Calculated properties

Within r2SCAN+rVV10 with HSE06 band edges, a Sr_In center in indium antimonide-I (remark: a charge may not be stable; a further charge may be stable; this method missed its lab check) is found to have a maximum stable charge state of 1 e and a lower limit of the stable charge states of -1 e.